Relaxed structures from a DFT study of interstitial H near the interface of pseudomorphic Si on Si0.75Ge0.25(001)

They can include metastable forms and reference structures, such as a clean host or a free molecule. Learned potentials proposed many of the starting structures, and made any amorphous part.

A periodic cell (Ge60HSi420, charge +1), relaxed in HSE06:
481
Lattice="12.287 12.287 0 -12.287 12.287 0 0 0 32.6992" pbc="T T T"
Si -0.615 1.874 0.687
Ge -1.847 5.527 0.709
Si 1.847 6.747 0.704
Si -6.767 8 0.702
Si 5.52 8.001 0.702
Ge -3.082 9.22 0.71
Ge 9.206 9.22 0.709
Ge 0.636 10.404 0.686
Si -7.977 11.673 0.711
Si 4.311 11.673 0.71
Si -4.299 12.89 0.682
Si 7.989 12.892 0.681
Si -0.615 14.159 0.688
Si -9.221 15.347 0.706
Si 3.066 15.347 0.706
Si -5.545 16.615 0.684
Si 6.741 16.615 0.685
Ge -1.847 17.813 0.71
Si 1.848 19.033 0.704
Ge 0.637 22.691 0.685
Si 2.428 4.896 2.045
Si -6.123 6.167 2.04
Si 6.164 6.168 2.039
Si 2.43 17.182 2.045
Ge 0.015 0.027 2.072
Si -1.214 3.668 2.09
Si -2.445 7.378 2.107
Si 1.243 8.557 2.095
Si -7.384 9.829 2.074
Si 4.902 9.83 2.073
Si -3.738 11.081 2.074
Si 8.55 11.082 2.074
Ge 0.014 12.313 2.074
Si -8.593 13.514 2.065
Si 3.696 13.513 2.064
Ge -4.909 14.753 2.068
Ge 7.379 14.754 2.068
Si -1.214 15.954 2.092
Si -2.443 19.665 2.107
Si 1.245 20.845 2.094
Si 0.609 4.317 3.436
Ge 4.289 5.548 3.413
Si -4.301 6.774 3.414
Si -9.217 9.222 3.444
Si 3.069 9.222 3.443
Si -5.555 10.449 3.439
Si 6.732 10.451 3.438
Si -10.403 12.904 3.444
Si 1.886 12.902 3.442
Si -6.766 14.099 3.438
Si 5.521 14.1 3.438
Si 0.611 16.602 3.435
Ge 4.289 17.835 3.415
Si -4.301 19.061 3.412
Si -3.036 3.061 3.452
Si -0.597 7.968 3.454
Ge -1.885 11.676 3.475
Ge 10.403 11.679 3.473
Si -3.036 15.344 3.453
Si -0.595 20.255 3.452
Ge 1.222 2.459 4.836
Ge -3.673 4.925 4.822
Si 0.005 6.134 4.824
Si 3.644 7.388 4.807
Si -4.924 8.596 4.757
Si 7.365 8.597 4.754
Si -1.211 9.799 4.797
Si -9.794 11.078 4.791
Si 2.492 11.077 4.791
Si -6.142 12.29 4.807
Si 6.145 12.291 4.807
Ge 1.227 14.744 4.834
Ge -7.371 15.947 4.843
Ge 4.917 15.946 4.845
Ge -3.671 17.212 4.819
Si 0.01 18.422 4.822
Si 3.646 19.676 4.809
Si -1.207 22.088 4.792
Si -2.476 13.544 4.864
Si 9.813 13.549 4.86
Si -0.645 1.846 6.231
Si 3.06 3.077 6.244
Si -1.805 5.516 6.213
Si 1.84 6.745 6.183
Ge -6.755 7.957 6.165
Ge 5.532 7.959 6.16
Ge -3.067 9.163 6.163
Ge 0.627 10.466 6.183
Si -7.984 11.725 6.16
Si 4.301 11.727 6.16
Si -4.327 12.934 6.182
Si 7.962 12.945 6.176
Si -0.639 14.126 6.225
Si 3.061 15.365 6.246
Si -5.514 16.577 6.22
Si 6.771 16.58 6.224
Si -1.801 17.801 6.207
Si 1.842 19.031 6.184
Ge -3.063 21.454 6.156
Ge 0.629 22.753 6.182
Si 1.219 8.576 7.532
Ge 4.928 9.878 7.547
Si 1.224 20.865 7.531
Si 0.002 0.033 7.593
Si -1.227 3.686 7.591
Si 2.45 4.921 7.571
Si -2.475 7.313 7.57
Ge -7.358 9.879 7.55
Ge -3.667 11.079 7.565
Ge 8.63 11.09 7.55
Si 0.001 12.317 7.596
Si -8.596 13.525 7.57
Si 3.691 13.525 7.572
Si -4.914 14.75 7.569
Si 7.372 14.752 7.573
Si -1.211 15.97 7.578
Si 2.457 17.21 7.574
Si -6.145 18.395 7.568
Si 6.139 18.395 7.577
Si -2.464 19.604 7.56
Si 0.621 4.306 8.944
Si 4.304 5.494 8.919
Si -4.309 6.709 8.918
Ge -0.625 7.99 8.945
Ge 3.032 9.233 8.941
Si -5.512 10.452 8.945
Si 6.781 10.475 8.923
Si -10.435 12.924 8.932
Si 1.852 12.925 8.933
Si -6.757 14.156 8.922
Si 5.527 14.164 8.924
Si -3.056 15.332 8.918
Si 9.211 15.348 8.94
Si 0.628 16.591 8.941
Si 4.304 17.781 8.931
Si -4.3 18.997 8.9
Ge -0.62 20.277 8.944
Ge 3.036 21.516 8.943
Si -1.813 11.683 8.968
Si 10.477 11.689 8.965
Si -3.677 17.172 10.249
Si 1.265 2.477 10.291
Si -3.725 4.889 10.288
Si 0.025 6.132 10.318
Ge 3.688 7.326 10.332
Ge -4.902 8.582 10.312
Ge 7.419 8.608 10.272
Si -1.233 9.854 10.347
Si -9.888 11.09 10.306
Si 2.396 11.09 10.31
Ge -6.112 12.315 10.313
Ge 6.176 12.32 10.312
Si -2.461 13.51 10.303
Si 9.823 13.513 10.3
Si 1.269 14.764 10.293
Si -7.381 15.969 10.307
Si 4.912 15.968 10.318
Si 0.041 18.421 10.313
Ge 3.698 19.623 10.342
Si -1.222 22.147 10.34
Si -5.487 16.534 11.615
Ge -0.589 1.811 11.674
Ge -1.875 5.563 11.662
Si 1.819 6.748 11.722
Si -6.734 7.944 11.724
Si 5.555 8.015 11.66
Si -3.065 9.248 11.707
Si 9.236 9.26 11.703
Si 0.61 10.442 11.695
Ge -8.026 11.681 11.688
Ge 4.257 11.693 11.688
Si -4.259 12.919 11.715
Si 8.028 12.927 11.715
Ge -0.585 14.098 11.671
Si -9.21 15.357 11.688
Si 3.074 15.372 11.687
Si 6.748 16.585 11.681
Ge -1.852 17.845 11.657
Si 1.834 19.022 11.721
Si 0.618 22.727 11.696
Si -5.817 18.511 12.841
Si 2.382 4.881 13.047
Si 1.237 8.608 13.045
Si 7.38 14.764 13.045
Si -2.447 19.712 13.044
Si 1.269 20.896 13.039
Ge -1.263 3.683 13.092
Si -2.506 7.408 13.061
Ge -7.357 9.801 13.104
Ge 4.928 9.815 13.114
Si -3.676 11.073 13.075
Si 8.613 11.08 13.071
Si 0.01 12.246 13.085
Si -8.651 13.528 13.069
Si 3.639 13.542 13.07
Si -4.885 14.76 13.055
Ge -1.22 15.978 13.095
Si 2.473 17.197 13.07
Si 6.151 18.405 13.079
Si 0.009 24.531 13.083
H 5.236 5.792 13.758
Si -4.312 6.766 14.44
Ge -0.636 8.022 14.426
Si -1.837 11.662 14.43
Si 10.45 11.664 14.432
Si -10.447 12.858 14.434
Si 1.841 12.865 14.43
Ge -6.765 14.124 14.428
Ge 5.521 14.136 14.439
Si 0.659 16.584 14.436
Si 4.303 17.816 14.44
Ge -0.594 20.317 14.428
Si 0.599 4.278 14.453
Si 3.035 9.197 14.456
Si -5.489 10.454 14.463
Si 6.801 10.466 14.463
Si -3.098 15.385 14.45
Si 9.156 15.385 14.457
Si -4.222 19.081 14.463
Si 3.056 21.477 14.467
Si 3.986 5.425 14.673
Ge 1.228 2.425 15.829
Si -3.705 4.936 15.814
Ge -0.001 6.131 15.84
Si -4.908 8.602 15.809
Si 7.378 8.617 15.808
Si -1.245 9.865 15.832
Si -9.835 11.038 15.808
Si 2.451 11.047 15.808
Si -6.146 12.261 15.83
Si 6.138 12.269 15.83
Ge -2.478 13.515 15.817
Ge 9.801 13.517 15.817
Ge 1.242 14.726 15.825
Si 4.915 16.005 15.827
Si -3.692 17.209 15.813
Ge 0.022 18.414 15.835
Si 3.692 19.647 15.811
Si -1.24 22.152 15.829
Si 3.645 7.413 15.873
Si -7.38 15.934 15.891
Si -0.635 1.839 17.22
Si -1.881 5.515 17.198
Si 1.838 6.765 17.242
Si -6.754 7.99 17.161
Si 5.541 7.989 17.172
Si -3.077 9.216 17.175
Si 9.215 9.216 17.178
Si 0.608 10.456 17.173
Si -7.998 11.658 17.168
Si 4.29 11.662 17.167
Si -4.336 12.888 17.2
Si 7.947 12.887 17.204
Si -0.623 14.133 17.212
Si -9.216 15.34 17.236
Si 3.105 15.369 17.197
Si -5.526 16.61 17.186
Si 6.754 16.602 17.177
Si -1.865 17.804 17.194
Si 1.883 19.05 17.206
Si 0.611 22.74 17.176
Si -6.146 6.154 18.529
Si 6.141 6.154 18.541
Si -2.466 7.376 18.534
Si -7.376 9.823 18.525
Si 4.91 9.829 18.527
Si -3.697 11.049 18.539
Si 8.589 11.049 18.541
Si -0.002 12.287 18.542
Si 12.282 12.28 18.546
Si 3.695 13.511 18.53
Si -4.923 14.748 18.533
Si 7.362 14.752 18.532
Si -1.239 15.974 18.549
Si 2.467 17.2 18.549
Si -2.46 19.66 18.532
Si 1.233 20.896 18.531
Si -1.244 3.687 18.552
Si 2.459 4.911 18.565
Si 1.214 8.624 18.551
Si -8.599 13.487 18.552
Si 0.603 4.301 19.898
Si 4.304 5.532 19.901
Si -4.307 6.763 19.886
Si -0.627 7.989 19.891
Si -9.216 9.219 19.885
Si 3.071 9.22 19.888
Si -5.538 10.438 19.887
Si 6.75 10.438 19.889
Si -1.85 11.668 19.885
Si 10.436 11.665 19.89
Si -10.451 12.894 19.897
Si 1.846 12.905 19.882
Si -6.759 14.129 19.892
Si 5.528 14.129 19.888
Si -3.082 15.356 19.892
Si 9.202 15.354 19.893
Si 0.613 16.592 19.887
Si 4.307 17.82 19.893
Si -4.3 19.051 19.889
Si -0.612 20.273 19.88
Si 1.224 2.455 21.241
Si -3.693 4.917 21.236
Si -0.005 6.148 21.242
Si 3.682 7.377 21.242
Si -4.921 8.601 21.241
Si 7.366 8.601 21.243
Si -1.237 9.831 21.242
Si -9.83 11.054 21.244
Si 2.459 11.065 21.237
Si -6.143 12.284 21.238
Si 6.143 12.286 21.237
Si -2.463 13.511 21.237
Si 9.823 13.511 21.238
Si 1.228 14.746 21.234
Si -7.373 15.971 21.244
Si 4.915 15.973 21.239
Si -3.691 17.203 21.238
Si -0.001 18.433 21.236
Si 3.684 19.662 21.238
Si -1.232 22.111 21.237
Si -0.62 1.841 22.588
Si 3.067 3.074 22.589
Si -1.849 5.529 22.588
Si 1.839 6.761 22.59
Si -6.762 7.987 22.59
Si 5.526 7.987 22.593
Si -3.078 9.215 22.592
Si 9.213 9.213 22.59
Si 0.612 10.446 22.584
Si -7.987 11.675 22.589
Si 4.3 11.676 22.588
Si -4.302 12.897 22.59
Si 7.984 12.896 22.59
Si -0.617 14.13 22.583
Si 3.069 15.362 22.585
Si -5.53 16.587 22.592
Si 6.756 16.586 22.59
Si -1.845 17.817 22.585
Si 1.841 19.048 22.587
Si 0.61 22.728 22.589
Si -1.233 3.686 23.937
Si 2.454 4.917 23.938
Si 6.141 6.143 23.94
Si -2.461 7.371 23.938
Si 1.226 8.605 23.938
Si -7.373 9.831 23.938
Si 4.913 9.832 23.938
Si -3.688 11.058 23.943
Si 8.6 11.056 23.941
Si -0.002 12.289 23.936
Si 12.283 12.286 23.938
Si -8.603 13.517 23.938
Si 3.684 13.52 23.936
Si -4.915 14.741 23.938
Si 7.371 14.742 23.937
Si -1.23 15.973 23.935
Si 2.455 17.204 23.936
Si 6.141 18.43 23.938
Si -2.46 19.657 23.938
Si 1.225 20.888 23.94
Si 0.611 4.302 25.287
Si 4.297 5.529 25.288
Si -4.302 6.756 25.288
Si -0.617 7.987 25.287
Si -9.217 9.218 25.286
Si 3.07 9.219 25.286
Si -5.532 10.443 25.29
Si 6.756 10.443 25.289
Si -1.843 11.674 25.289
Si 10.443 11.673 25.291
Si -10.447 12.904 25.287
Si 1.841 12.905 25.285
Si -6.76 14.129 25.286
Si 5.527 14.13 25.286
Si -3.072 15.357 25.287
Si 9.213 15.356 25.288
Si 0.612 16.59 25.286
Si 4.298 17.816 25.286
Si -4.301 19.042 25.288
Si -0.618 20.273 25.289
Si 1.227 2.46 26.637
Si -3.69 4.911 26.637
Si -0.003 6.145 26.638
Si 3.684 7.374 26.633
Si -4.914 8.599 26.637
Si 7.373 8.599 26.636
Si -1.229 9.831 26.638
Si -9.831 11.062 26.635
Si 2.456 11.063 26.634
Si -6.147 12.287 26.637
Si 6.14 12.287 26.636
Si -2.457 13.517 26.641
Si 9.829 13.516 26.642
Si 1.228 14.748 26.637
Si -7.374 15.972 26.635
Si 4.913 15.973 26.634
Si -3.689 17.197 26.638
Si -0.003 18.43 26.639
Si 3.684 19.661 26.632
Si -1.23 22.116 26.639
Si -0.614 1.847 27.99
Si 3.072 3.074 27.986
Si -1.847 5.525 27.986
Si 1.843 6.761 27.984
Si -6.759 7.983 27.98
Si 5.528 7.983 27.981
Si -3.073 9.217 27.988
Si 9.214 9.217 27.988
Si 0.616 10.446 27.984
Si -7.99 11.675 27.988
Si 4.297 11.675 27.988
Si -4.305 12.901 27.987
Si 7.982 12.901 27.987
Si -0.613 14.134 27.99
Si 3.073 15.361 27.986
Si -5.534 16.584 27.988
Si 6.753 16.584 27.987
Si -1.847 17.812 27.987
Si 1.843 19.048 27.984
Si 0.616 22.733 27.985
Si -1.23 3.688 29.344
Si 2.459 4.919 29.333
Si 6.134 6.14 29.333
Si -2.464 7.369 29.332
Si 1.232 8.605 29.334
Si -7.37 9.826 29.328
Si 4.917 9.826 29.328
Si -3.688 11.061 29.338
Si 8.599 11.061 29.338
Si -12.282 12.289 29.335
Si 0.005 12.289 29.334
Si -8.602 13.52 29.34
Si 3.686 13.52 29.339
Si -4.921 14.741 29.34
Si 7.365 14.741 29.339
Si -1.23 15.974 29.345
Si 2.459 17.206 29.334
Si 6.134 18.427 29.333
Si -2.464 19.655 29.332
Si 1.233 20.891 29.335
Si 0.622 4.305 30.686
Si 4.295 5.531 30.694
Si -4.312 6.758 30.678
Si -0.616 7.982 30.671
Si -9.204 9.21 30.684
Si 3.082 9.21 30.684
Si -5.535 10.445 30.683
Si 6.753 10.445 30.683
Si -1.839 11.681 30.681
Si 10.448 11.681 30.681
Si -10.442 12.903 30.69
Si 1.845 12.903 30.69
Si -6.763 14.131 30.698
Si 5.524 14.131 30.698
Si -3.079 15.354 30.689
Si 9.208 15.355 30.688
Si 0.622 16.592 30.687
Si 4.295 17.818 30.694
Si -4.312 19.045 30.679
Si -0.616 20.269 30.672
Si 1.232 2.461 32.039
Si -3.714 4.912 32.022
Si 0.021 6.156 32.029
Si -4.946 8.594 32.026
Si 7.341 8.594 32.026
Si -1.232 9.826 32.004
Si -9.788 11.063 32.024
Si 2.498 11.063 32.024
Si -6.144 12.284 32.043
Si 6.143 12.284 32.042
Si -2.454 13.516 32.044
Si 9.833 13.517 32.044
Si 1.232 14.748 32.039
Si -7.386 15.975 32.049
Si 4.901 15.975 32.049
Si -3.714 17.199 32.022
Si 0.021 18.442 32.03
Si -1.231 22.113 32.004
Si 3.684 7.373 32.051
Si 3.684 19.659 32.051

A periodic cell (Ge60HSi420, net moment 1 μB), relaxed in HSE06:
481
Lattice="12.287 12.287 0 -12.287 12.287 0 0 0 32.6992" pbc="T T T"
Si -0.614 1.874 0.687
Ge -1.845 5.529 0.709
Si 1.849 6.747 0.705
Si -6.766 8 0.703
Si 5.521 8 0.703
Ge -3.08 9.221 0.71
Ge 9.207 9.221 0.71
Ge 0.638 10.404 0.686
Si -7.976 11.673 0.712
Si 4.313 11.672 0.709
Si -4.297 12.891 0.683
Si 7.99 12.892 0.682
Si -0.614 14.159 0.688
Si -9.22 15.348 0.707
Si 3.068 15.347 0.706
Si -5.544 16.615 0.686
Si 6.743 16.616 0.685
Ge -1.845 17.813 0.711
Si 1.85 19.034 0.704
Ge 0.639 22.693 0.686
Si 2.431 4.897 2.047
Si -6.121 6.168 2.041
Si 6.166 6.168 2.041
Si 2.432 17.183 2.045
Ge 0.018 0.029 2.073
Si -1.211 3.671 2.089
Si -2.442 7.379 2.109
Si 1.245 8.558 2.097
Si -7.382 9.83 2.075
Si 4.905 9.83 2.075
Si -3.736 11.081 2.076
Si 8.552 11.083 2.075
Ge 0.016 12.313 2.074
Si -8.591 13.515 2.067
Si 3.699 13.513 2.063
Ge -4.906 14.754 2.07
Ge 7.382 14.755 2.068
Si -1.212 15.954 2.093
Si -2.441 19.666 2.108
Si 1.248 20.846 2.095
Si -3.032 3.065 3.45
Si 0.612 4.318 3.438
Ge 4.291 5.549 3.416
Si -4.299 6.775 3.416
Si -9.215 9.223 3.446
Si 3.072 9.221 3.445
Si -5.553 10.45 3.441
Si 6.735 10.451 3.439
Si -10.401 12.905 3.446
Si 1.89 12.901 3.44
Si -6.764 14.1 3.44
Si 5.523 14.1 3.438
Si 0.614 16.603 3.436
Ge 4.291 17.836 3.417
Si -4.298 19.062 3.414
Si -0.595 7.968 3.457
Ge -1.882 11.676 3.477
Ge 10.406 11.681 3.474
Si -3.034 15.345 3.455
Si -0.592 20.257 3.453
Ge 1.226 2.461 4.84
Ge -3.669 4.926 4.824
Si 0.009 6.135 4.828
Si 3.648 7.388 4.811
Si -4.92 8.597 4.759
Si 7.368 8.598 4.756
Si -1.207 9.799 4.8
Si -9.791 11.08 4.794
Si 2.495 11.077 4.792
Si -6.139 12.291 4.809
Si 6.148 12.293 4.808
Ge 1.233 14.742 4.831
Ge -7.367 15.948 4.847
Ge 4.92 15.947 4.847
Ge -3.668 17.213 4.822
Si 0.014 18.423 4.822
Si 3.649 19.677 4.811
Si -1.204 22.09 4.794
Si -2.472 13.544 4.865
Si 9.818 13.554 4.857
Si -0.642 1.849 6.233
Si 3.064 3.08 6.248
Si -1.802 5.516 6.216
Si 1.844 6.745 6.187
Ge -6.752 7.959 6.167
Ge 5.536 7.959 6.164
Ge -3.063 9.164 6.166
Ge 0.632 10.464 6.186
Si -7.981 11.728 6.164
Si 4.304 11.727 6.161
Si -4.323 12.936 6.184
Si 7.968 12.951 6.171
Si -0.63 14.125 6.222
Si 3.065 15.364 6.247
Si -5.51 16.579 6.224
Si 6.775 16.581 6.226
Si -1.796 17.803 6.207
Si 1.845 19.033 6.186
Ge -3.059 21.455 6.157
Ge 0.632 22.755 6.184
Si 1.226 8.575 7.537
Ge 4.933 9.88 7.549
Ge 8.638 11.099 7.543
Si 1.226 20.866 7.534
Si 0.007 0.036 7.596
Si -1.223 3.687 7.596
Si 2.456 4.923 7.578
Si -2.47 7.314 7.574
Ge -7.355 9.881 7.553
Ge -3.664 11.08 7.568
Si 0.005 12.316 7.598
Si -8.591 13.529 7.575
Si 3.694 13.525 7.574
Si -4.907 14.752 7.572
Si 7.375 14.753 7.574
Si -1.201 15.967 7.572
Si 2.461 17.211 7.574
Si -6.141 18.396 7.575
Si 6.143 18.396 7.578
Si -2.462 19.604 7.562
Si 4.309 5.495 8.929
Si -4.306 6.71 8.92
Ge 3.04 9.227 8.949
Si -5.509 10.455 8.949
Si 6.792 10.483 8.913
Si -10.431 12.93 8.936
Si 1.856 12.923 8.936
Si -6.753 14.164 8.927
Si 5.53 14.163 8.926
Si -3.043 15.334 8.911
Si 9.213 15.348 8.943
Si 0.632 16.592 8.942
Si 4.308 17.783 8.932
Si -4.296 18.999 8.906
Ge -0.617 20.277 8.947
Ge 3.038 21.519 8.946
Si 0.625 4.308 8.95
Ge -0.621 7.988 8.951
Si -1.809 11.683 8.971
Si 10.481 11.691 8.966
Si -3.674 17.165 10.245
Si 1.268 2.479 10.3
Si -3.722 4.889 10.291
Si 0.029 6.131 10.326
Ge 3.7 7.328 10.348
Ge -4.899 8.583 10.314
Ge 7.419 8.62 10.264
Si -9.884 11.095 10.309
Si 2.4 11.087 10.312
Ge -6.109 12.32 10.316
Ge 6.178 12.318 10.312
Si -2.458 13.512 10.301
Si 9.824 13.513 10.303
Si 1.271 14.763 10.294
Si -7.372 15.973 10.319
Si 4.913 15.968 10.319
Si 0.043 18.419 10.316
Ge 3.701 19.624 10.343
Si -1.22 22.148 10.343
Si -1.23 9.853 10.35
Si -5.472 16.549 11.612
Ge -0.59 1.814 11.677
Si 3.078 3.083 11.694
Ge -1.874 5.559 11.668
Si 1.826 6.739 11.729
Si -6.732 7.947 11.725
Si 5.587 8.005 11.656
Si -3.062 9.248 11.71
Si 9.236 9.256 11.701
Si 0.614 10.438 11.699
Ge -8.023 11.689 11.692
Ge 4.262 11.683 11.692
Si -4.256 12.926 11.717
Si 8.028 12.924 11.716
Ge -0.584 14.099 11.672
Si 3.075 15.37 11.688
Si 6.749 16.584 11.683
Ge -1.854 17.848 11.656
Si 1.837 19.023 11.721
Si 0.622 22.73 11.697
Si -5.786 18.513 12.827
Si 1.243 8.603 13.048
Si -4.891 14.768 13.05
Si 7.372 14.759 13.046
Si -2.443 19.713 13.049
Si 1.282 20.9 13.038
Ge -1.274 3.679 13.103
Si 2.375 4.879 13.067
Si -2.504 7.407 13.063
Ge -7.351 9.806 13.105
Ge 4.931 9.797 13.108
Si -3.674 11.077 13.074
Si 8.613 11.076 13.07
Si 0.01 12.244 13.084
Si -8.648 13.538 13.072
Si 3.637 13.536 13.068
Ge -1.222 15.981 13.094
Si 2.473 17.196 13.069
Si 6.152 18.405 13.08
Si 0.011 24.532 13.084
H 5.229 5.812 13.759
Si 0.594 4.277 14.449
Si -4.312 6.766 14.441
Ge -0.634 8.019 14.428
Si -1.837 11.663 14.431
Si 10.45 11.663 14.431
Si -10.447 12.861 14.435
Si 1.84 12.861 14.431
Ge -6.764 14.138 14.434
Ge 5.515 14.13 14.439
Si -3.104 15.391 14.448
Si 0.658 16.585 14.434
Si 4.303 17.815 14.439
Si -4.214 19.081 14.445
Ge -0.583 20.322 14.418
Si 3.041 9.186 14.462
Si -5.487 10.459 14.465
Si 6.799 10.457 14.461
Si 9.143 15.38 14.458
Si 3.064 21.481 14.466
Si 3.944 5.415 14.7
Ge 1.229 2.43 15.831
Si -3.709 4.934 15.815
Ge 0.003 6.127 15.842
Si -4.908 8.604 15.808
Si 7.377 8.604 15.802
Si -1.246 9.864 15.831
Si -9.834 11.04 15.807
Si 2.45 11.039 15.806
Si -6.15 12.267 15.827
Si 6.136 12.261 15.827
Ge -2.482 13.52 15.814
Ge 9.797 13.515 15.816
Ge 1.24 14.725 15.822
Si 4.913 16.002 15.826
Si -3.698 17.217 15.808
Ge 0.021 18.417 15.83
Si 3.692 19.648 15.81
Si -1.238 22.15 15.826
Si 3.628 7.395 15.88
Si -7.402 15.943 15.894
Si -0.635 1.838 17.216
Si -1.882 5.516 17.196
Si 1.835 6.773 17.248
Si -6.755 7.99 17.16
Si 5.532 7.985 17.159
Si -3.078 9.216 17.175
Si 9.212 9.213 17.17
Si 0.605 10.453 17.175
Si -8 11.66 17.17
Si 4.287 11.657 17.165
Si -4.34 12.89 17.198
Si 7.944 12.883 17.202
Si -0.626 14.134 17.21
Si -9.213 15.334 17.24
Si 3.102 15.367 17.196
Si -5.534 16.608 17.174
Si 6.751 16.6 17.176
Si -1.869 17.804 17.186
Si 1.881 19.05 17.203
Si 0.61 22.74 17.173
Si -1.246 3.686 18.549
Si -6.15 6.152 18.528
Si 6.136 6.153 18.531
Si -2.47 7.375 18.534
Si -7.379 9.823 18.523
Si 4.905 9.821 18.522
Si 8.586 11.044 18.537
Si -3.7 11.051 18.537
Si -0.006 12.286 18.539
Si 12.278 12.279 18.545
Si 3.692 13.507 18.526
Si 7.359 14.749 18.529
Si -4.931 14.752 18.527
Si -1.243 15.975 18.545
Si 2.464 17.2 18.546
Si -2.463 19.659 18.526
Si 1.23 20.895 18.528
Si 2.455 4.91 18.559
Si 1.2 8.622 18.559
Si -8.611 13.482 18.559
Si 0.602 4.301 19.896
Si 4.3 5.531 19.895
Si -4.311 6.762 19.885
Si -0.638 7.992 19.898
Si -9.219 9.218 19.884
Si 3.064 9.219 19.886
Si -5.541 10.439 19.885
Si 6.744 10.434 19.884
Si -1.853 11.669 19.884
Si 10.432 11.662 19.886
Si -10.458 12.887 19.903
Si 1.843 12.904 19.88
Si -6.765 14.127 19.889
Si 5.525 14.127 19.886
Si -3.087 15.356 19.887
Si 9.2 15.353 19.89
Si 0.609 16.591 19.885
Si 4.303 17.819 19.891
Si -4.306 19.05 19.881
Si -0.616 20.271 19.875
Si 1.22 2.454 21.24
Si -3.696 4.915 21.234
Si -0.01 6.147 21.241
Si 3.679 7.375 21.237
Si -4.925 8.601 21.24
Si 7.363 8.598 21.238
Si -1.246 9.833 21.245
Si -9.836 11.05 21.247
Si 2.456 11.063 21.235
Si -6.146 12.285 21.236
Si 6.14 12.283 21.233
Si -2.467 13.513 21.234
Si 9.82 13.509 21.236
Si 1.224 14.745 21.231
Si -7.377 15.972 21.239
Si 4.912 15.972 21.236
Si -3.695 17.203 21.233
Si -0.004 18.433 21.233
Si 3.681 19.661 21.236
Si -1.236 22.109 21.234
Si -0.624 1.839 22.587
Si 3.064 3.073 22.586
Si -1.852 5.528 22.587
Si 1.836 6.76 22.587
Si -6.766 7.987 22.589
Si 5.522 7.985 22.588
Si -3.085 9.217 22.594
Si 9.209 9.211 22.587
Si 0.608 10.446 22.583
Si -7.991 11.674 22.588
Si 4.297 11.675 22.586
Si -4.305 12.897 22.588
Si 7.981 12.895 22.587
Si -0.62 14.13 22.581
Si 3.066 15.361 22.584
Si -5.534 16.586 22.588
Si 6.753 16.585 22.588
Si -1.849 17.816 22.581
Si 1.838 19.047 22.586
Si 0.605 22.723 22.59
Si -1.236 3.685 23.936
Si 2.451 4.916 23.936
Si 6.138 6.142 23.937
Si -2.464 7.371 23.938
Si 1.223 8.604 23.935
Si -7.377 9.831 23.938
Si 4.911 9.831 23.935
Si -3.693 11.059 23.944
Si 8.598 11.055 23.939
Si -0.005 12.289 23.934
Si 12.281 12.284 23.937
Si -8.606 13.517 23.936
Si 3.682 13.518 23.934
Si -4.918 14.742 23.936
Si 7.369 14.741 23.935
Si -1.233 15.973 23.932
Si 2.452 17.203 23.934
Si 6.138 18.429 23.937
Si -2.463 19.655 23.936
Si 1.221 20.885 23.941
Si 0.609 4.301 25.285
Si 4.295 5.528 25.285
Si -4.305 6.755 25.287
Si -0.62 7.987 25.286
Si 3.068 9.218 25.284
Si -5.536 10.444 25.291
Si 6.754 10.442 25.287
Si -1.846 11.674 25.289
Si 10.44 11.671 25.29
Si -10.449 12.903 25.285
Si 1.838 12.905 25.284
Si -6.762 14.129 25.285
Si 5.525 14.129 25.284
Si -3.075 15.356 25.285
Si 9.21 15.355 25.287
Si 0.609 16.589 25.285
Si 4.295 17.815 25.285
Si -4.304 19.041 25.286
Si -0.621 20.27 25.289
Si 3.067 21.504 25.285
Si 1.226 2.46 26.636
Si -3.692 4.91 26.637
Si -0.005 6.144 26.637
Si 3.682 7.374 26.631
Si -4.916 8.599 26.636
Si 7.372 8.598 26.635
Si -1.231 9.83 26.637
Si -9.832 11.061 26.635
Si 2.455 11.062 26.633
Si -6.15 12.288 26.637
Si 6.139 12.286 26.635
Si -2.459 13.517 26.64
Si 9.827 13.515 26.641
Si 1.226 14.748 26.636
Si -7.376 15.972 26.633
Si 4.912 15.972 26.633
Si -3.691 17.197 26.636
Si -0.005 18.429 26.639
Si 3.682 19.66 26.632
Si -1.231 22.115 26.638
Si -0.615 1.846 27.989
Si 3.071 3.074 27.985
Si -1.849 5.525 27.985
Si 1.842 6.761 27.983
Si -6.76 7.983 27.98
Si 5.527 7.983 27.979
Si -3.074 9.217 27.987
Si 9.213 9.216 27.987
Si 0.615 10.446 27.983
Si -7.992 11.675 27.988
Si 4.296 11.674 27.987
Si -4.306 12.901 27.986
Si 7.98 12.9 27.986
Si -0.614 14.134 27.989
Si 3.071 15.361 27.985
Si -5.535 16.583 27.987
Si 6.752 16.584 27.987
Si -1.849 17.811 27.987
Si 1.842 19.047 27.984
Si 0.614 22.732 27.985
Si -1.23 3.688 29.344
Si 2.459 4.919 29.333
Si 6.134 6.14 29.333
Si -2.464 7.369 29.331
Si 1.233 8.605 29.333
Si -7.37 9.826 29.328
Si 4.917 9.826 29.327
Si -3.688 11.062 29.338
Si 8.599 11.061 29.337
Si -12.282 12.289 29.334
Si 0.005 12.289 29.334
Si -8.602 13.521 29.34
Si 3.685 13.52 29.338
Si -4.922 14.741 29.34
Si 7.365 14.741 29.339
Si -1.23 15.974 29.345
Si 2.459 17.206 29.333
Si 6.134 18.427 29.333
Si -2.464 19.655 29.332
Si 1.232 20.891 29.334
Si 0.622 4.306 30.686
Si 4.295 5.531 30.694
Si -4.312 6.759 30.678
Si -0.615 7.983 30.671
Si -9.204 9.21 30.684
Si 3.083 9.21 30.683
Si -5.535 10.445 30.683
Si 6.753 10.445 30.682
Si -1.839 11.681 30.681
Si 10.448 11.681 30.681
Si -10.442 12.903 30.69
Si 1.845 12.902 30.689
Si -6.763 14.131 30.698
Si 5.525 14.131 30.697
Si -3.079 15.354 30.689
Si 9.208 15.355 30.688
Si 0.622 16.592 30.687
Si 4.295 17.818 30.694
Si -4.312 19.045 30.679
Si -0.616 20.269 30.672
Si 1.233 2.462 32.039
Si -3.713 4.913 32.022
Si 0.022 6.157 32.028
Si -4.945 8.594 32.027
Si 7.342 8.594 32.026
Si -1.231 9.826 32.004
Si -9.787 11.063 32.024
Si 2.499 11.062 32.024
Si -6.143 12.284 32.044
Si 6.145 12.284 32.042
Si -2.453 13.516 32.045
Si 9.835 13.517 32.044
Si 1.233 14.748 32.039
Si -7.385 15.976 32.05
Si 4.903 15.975 32.048
Si -3.713 17.199 32.023
Si 0.022 18.442 32.03
Si -1.23 22.114 32.004
Si 3.685 7.373 32.052
Si 3.685 19.66 32.052
